formula	functional	remark	thermochemical threshold at 0 K [eV]
the gas-phase dissociative ionization e⁻ + RuMe(CO) → Ru(CO) + CH3⁺ + 2 e⁻	ωB97M-V//ωB97X-D3(BJ)	not checked against measurements	12.02